| Compound | Space group | Case | Functional | Remark | Result |
|---|---|---|---|---|---|
| V₃Se₂S₂ | Cm, #8 | - | r²SCAN | - | density 5.277 g/cm³; mean distance to the nearest neighbour 2.394 Å; lattice constant a 13.05 Å; lattice constant b 3.342 Å; lattice constant c 6.000 Å; β of the conventional cell 115.7 ° |
| Mn₂FeGe | F-43m, #216 | (110) slab, film thickness 10.0 Å | GGA-PBEsol | doubtful | surface energy 2.6 J/m2 |
| Ca₂RhAl | R3m, #160 | (11-20) slab, film thickness 8.4 Å | r²SCAN | - | mean distance to the nearest neighbour 2.654 Å; distance between the film's outermost nuclei 6.541 Å; shortest distance between two atoms 2.340 Å |
| Sr₂Pd₄PAs₃ | P-4m2, #115 | - | HSE | - | density of states within about 0.4 eV of the Fermi level 0.410 states/eV per atom |
| CsScMnBr₆ | P312, #149 | (11-20) slab, film thickness 3.4 Å | HISS | - | largest spin moment on one atom 4.567 μB |
| Y₄PdAg₂Ga | R-3m, #166 | Ga-site In, 1 in every 4 substituted | GGA-PBEsol | - | density of states within about 0.4 eV of the Fermi level 0.689 states/eV per atom |
| MnZn | Pm-3m, #221 | - | GGA-PBEsol | - | net moment 1.4 μB/atom |
| Ca₂Zn₇Al | P-4m2, #115 | neutral vacant Ca site, 30-atom supercell, referenced to the pure elements | GGA-PBEsol | - | defect formation energy 3.1 eV |
| Zr₄RuAlC₂ | P-6m2, #187 | (11-20) slab, film thickness 4.9 Å | r²SCAN | - | surface energy 2.2 J/m2 |
| Ba₄AgAuO₆ | Cmcm, #63 | - | DD-RSH-CAM | - | calculated widest gap near the Fermi level 3.910 eV; calculated gap between filled and empty levels 3.910 eV |
| Ba6PdN | R-3 | S substituting for N, 1 in 4 | HSEsol | - | density of states within about 0.4 eV of the Fermi level 0.814 states/eV per atom |
| Ir | I4/mmm | Nb substituting for Ir, 1 in 36 | rev-vdW-DF2 | doubtful: it includes the strain energy of another functional's geometry | substitution energy -2.1 eV |
| Au₆In₂Sn | C2/m, #12 | (100) slab, film thickness 8.7 Å | HISS | doubtful | density of states within about 0.2 eV of the Fermi level 0.252 states/eV per atom |
| Ca₂Pd₂SnGe₃ | Cm, #8 | - | PET-MAD-S 1.6 (machine-learned potential) | - | energy of formation -0.6 eV/atom |
| ZrTaC2 | P4/nmm | (100) surface, 6.4 Å film | MS1 | doubtful: it includes the strain energy of another functional's geometry | surface energy 3.2 J/m2 |
| ScV₂ | I4/mmm, #139 | (110) slab, film thickness 9.0 Å | rev-vdW-DF2 | doubtful: it includes the strain energy of another functional's geometry | surface energy 2.1 J/m2 |
| NdScO₄ | Cm, #8 | - | r²SCAN | - | net moment 0.5 μB/atom |
| La2Hf2O5Se2 | I4/mmm | (101) surface, 12.0 Å film | HSE | - | electron affinity 1.8 eV |
| Hf₅TiC₆ | P-3m1, #164 | neutral vacant C site (site 3 of 3), 36 atoms per supercell | GGA-PBEsol | - | density of states within about 0.4 eV of the Fermi level 0.150 states/eV per atom |
| SiBiSe₃ | R-3, #148 | Si-site In, 1 in every 6 substituted | r2SCAN+D3(BJ) | doubtful | net spin moment of the cell 0.125 μB; largest spin moment on one atom 0.015 μB |
| Ba3Pd2Cd2 | Immm | - | GGA-PBEsol | doubtful: it relaxed to a cell whose proportions differ from the given one's by over 8% | volume 31 Å³/atom |
| Re2S3Te | P-1 | Cl substituting for S (site 2 of 3), 1 in 18 | HSE06+D3(BJ) | doubtful: it includes the strain energy of another functional's geometry | substitution energy 1.9 eV |
| ZrFeSb | P63mc | (10-10) surface, 11.2 Å film | HSE | doubtful: it includes the strain energy of another functional's geometry | surface energy 1.2 J/m2 |
| BiSbTe₃ | Pmn2₁, #31 | - | TM | doubtful | mean electron mass 0.23 m_e |